DFT results

Q: What does MACE-MPA-0 (machine-learned potential) give for MnRu2PtNi4 (P4/mmm) (remark: without LO-TO splitting)?
A: The ω_max(Γ) is 216 cm^-1.

Task: estimate the SCAN result for Hf2ZrTiN4 (C2/m).
Answer: N(E) within ~0.2 eV of E_F 0.361 states/eV per atom

Q: What does PBEsol give for WPt3 (No. 123)?
A: The N(E) within ~0.2 eV of E_F is 0.722 states/eV per atom and the mean Fermi velocity ⟨v_F⟩ is 5.508 10⁵ m/s.

Q: What does PBEsol give for CeIr3B (Pm-3m) (-1.6% biaxial strain in the (001) plane) (remark: doubtful)?
A: The N(E) within ~0.2 eV of E_F is 1.637 states/eV per atom.

Task: estimate the r2SCAN result for TiSiO4 (titanium orthosilicate) (No. 88) (uniaxial strain ε = +4.5% along [110]).
Answer: cell parameter along the c axis 10.06 Å, calculated density 4.314 g/cc, mean distance to the closest neighbouring atom 1.714 Å, minimum first-shell distance around Si 1.655 Å, d_max from Si to its first coordination shell 1.675 Å and mean lateral strain ε_lat -1.601 %

Task: estimate the r2SCAN result for Pt2IrNiSi4 (No. 6).
Answer: ΔH_f -0.68 eV per atom

Task: estimate the PBEsol result for Cu4ScInAl2S4Se4 (No. 5) ((100)-plane biaxial strain: -1%).
Answer: hole effective mass (harmonic mean over directions) 0.443 m₀, elastic strain energy 1.449 meV/atom and avg. in-plane stress (+ = tension) -1.046 GPa

Task: estimate the HSE06 result for Ca2Pt2GaSn3 (Cm).
Answer: mean atomic volume 21.9 Å³ per atom

Q: What does rMS-RPBEl give for dhcp cobalt (No. 194) (spin polarization neglected) (remark: doubtful: it includes the strain energy of another functional's geometry)?
A: The relative energy (reference: run with ferromagnetic initial moments) is 311.3 meV per Co atom.

Q: What does r²SCAN+rVV10 give for SbPbF7 (No. 2)?
A: The lattice constant a is 4.682 Å, the cell length b is 7.353 Å, the cell parameter along the c axis is 7.560 Å, the calculated density is 6.312 g/cc, the mean distance to the closest neighbouring atom is 1.980 Å and the minimum first-shell distance around Sb is 1.884 Å.

Task: estimate the HISS result for Lu2SnSe (R-3m).
Answer: theoretical energy gap 0.00 eV

Task: estimate the r²SCAN+rVV10 result for Ni5LiP (P4/mmm) (+4.5% uniaxial strain along [110]).
Answer: net magnetic moment μ 0.18 μB per atom

Q: What does LDA (VWN) give for Ti7InN2 (No. 225)?
A: The N(E) within ~0.2 eV of E_F is 1.073 states/eV per atom.

Q: What does r2SCAN give for Bi2SbS4 (No. 74) (uniaxial strain ε = -2% along [100])?
A: The mean atomic volume is 26.5 Å³ per atom.

Task: estimate the GLLB-SC result for cesium silver bismuth chloride double perovskite ((001)-plane biaxial strain: -1.5%).
Answer: hole effective mass (harmonic mean over directions) 0.475 m₀

Q: What does mBEEF give for LuSc5Se4S4 (P-1)?
A: The N(E) within ~0.4 eV of E_F is 0.315 states/eV per atom.